Computed values

ωB97M-V//r2SCAN+rVV10 run on HF on NH2/H-terminated GaN(10-10), one NH2 per top Ga and one H per top N, adsorbed without dissociation, 1.01/nm² (remark: not checked against measurements; at best metastable, as a reacted form is lower in r2SCAN+rVV10) finished: E_ads (negative for stable adsorption) = -0.52 eV
PBEsol on rescaled r2SCAN geometries run on Al (Fm-3m), decohesion at a (111) layer of tantalum atoms substituting for aluminum, 1 Ta per 4 primitive in-plane unit cells (planar density 3.63 × 10¹⁴ cm⁻²), electrically neutral cell, fracture plane between layers initially 2.30 Å apart (remark: not checked against measurements) finished: energy per unit cross-sectional area to cleave into two relaxed surfaces = 2.26 J/m²
binary-encounter-Bethe (BEB) theory on Hartree-Fock orbitals with an ωB97M-V threshold run on gaseous CFI3, name: fluorotriiodomethane (remark: not checked against measurements) finished: σ_max (total electron-impact ionization) = 17.1 Å², electron kinetic energy at the ionisation cross-section peak (E_peak) = 60 eV
ωB97M-V/SMD//B3LYP-D4 run on second transition state in the aqueous cleavage of the Si-O bond of Si-OH at a corner of the cage Si4O6, whose other corners bear H (a cluster model of SiO2) by HF2⁻, 3 further explicit waters, etchant at 1 mol/L, associative path; at this point: Si-O forms and H transfer finished: Wiberg bond index of the Si–O bond to the leaving group = 0.61, IAO partial charge of the central Si = 1.88 e, IAO charge q(O) of the leaving atom = -0.80 e, Wiberg bond order of the Si–O bond being formed = 0.09
LDA on r2SCAN+rVV10 geometries run on a shorted capacitor of polar (Pca21) ZrO2 (001) between Nb(110) electrodes, 8 cation planes thick, bcc Nb strained to fit the film, abrupt single-domain model, polarization counted from cubic fluorite (remark: the same calculation in HSE06 missed its lab check) finished: n-type SBH (polarization away from the interface) = 0.77 eV, electron SBH at the interface on the head side of the polarization vector = 0.53 eV, hole barrier height for polarization directed away from the interface = 3.06 eV, EF − EV at the interface that the polarisation points towards = 3.29 eV
r2SCAN+rVV10 run on B–Sc pair replacing two host Al atoms at the 180° domain wall lying in the (11-20) plane of wurtzite (P6_3mc) AlN, inversion boundary with armchair geometry, translated as a flat plane, one defect of charge 0 per 107 Å² of boundary, on sites (0.333, 0.667, 0) and (-0.667, -0.333, 0) of the nonpolar prototype cell (remark: not checked against measurements) finished: overall barrier to wall passage through the defect, lower-barrier direction = 2.292 eV, Ea for domain-wall motion past the defect (overall, hard direction) = 2.292 eV, total barrier to moving the same area of domain wall with no defect present = 2.042 eV
ωB97M-V//ωB97X-D3(BJ) run on gas-phase dissociative electron attachment e⁻ + PhPO3H2 → Ph + PO(OH)2⁻, parent molecule: phenylphosphonic acid (remark: not checked against measurements) finished: thermodynamic threshold energy at 0 K = 1.94 eV
DFT (r2SCAN) run on wz-AlN with a cation-site Lu concentration of 33.3%, (0001) film under 0% biaxial strain, one quasirandom Al32Lu16N48 supercell, lowest of the unconstrained polarization-reversal paths found, 48 f.u. reversed (remark: not checked against measurements) finished: polarization switching barrier = 44.8 meV per formula unit
DFT (r2SCAN) run on 4H-SiC, C–H complex (C_i–H_i), 4H polytype, charge +1, Cs symmetry, local vibrational mode: the 3rd highest of 6, a bend or wag of H across its bond to C finished: fraction of the mode's kinetic energy localized on the defect's H atom = 0.82, fraction of the mode's kinetic energy localized on the defect's C atom = 0.12, fraction of the mode's kinetic energy on one C atom 1.34 Å from the defect C atom = 0.05, inclination to the c axis of the motion of the hydrogen atom in the defect = 49 degrees
rev-vdW-DF2 run on SiBr2Cl* → SiBrCl* + Br* on the Si-terminated Mo3Si(110) surface finished: stretched Si-Br bond length in the TS geometry (bond breaking) = 3.11 angstrom, modulus of the imaginary harmonic frequency of the transition structure on a rigid slab = 75 1/cm, Bader charge on the adsorbate in the transition state (net) = -0.57 e, ZPE correction to Ea,fwd = -0.01 eV
rev-vdW-DF2 run on decomposition of the HF adsorbate to F and H adatoms on silicon-terminated Mo5Si3(110) (remark: this method missed its lab check) finished: activation barrier relative to the adsorbed reactant = 0.32 eV, ETS − E(gas-phase reactant) = 0.12 eV
CCSD(T)//ωB97X-D3(BJ) run on gas-phase dissociative electron attachment e⁻ + Ga(O)Me → GaMe + O⁻ (remark: not checked against measurements) finished: thermodynamic threshold energy at 0 K = 3.06 eV